Computed values

| formula | case | functional | remark | highest occupied level of the slab's upper half (relative to vacuum) [eV] | lowest unoccupied level of the slab's upper half (relative to vacuum) [eV] |
|---|---|---|---|---|---|
| bare 2×2-reconstructed Si(111) containing adatoms and rest atoms, following iodine adsorption to 10.4 × 10¹⁴ cm⁻² | 1.53 nm² cell | HSE06//r2SCAN+rVV10 | a rebuilt layer, which a real surface needn't reach; r2SCAN+rVV10 missed its lab check on level shifts | -5.31 | -4.76 |
| bare SrO-terminated tetragonal SrTiO3(001) after adsorption of 7.4 HF per nm² | 1.21 nm² cell | HSE06//r2SCAN+rVV10 | a rebuilt layer, which a real surface needn't reach | -7.11 | -3.52 |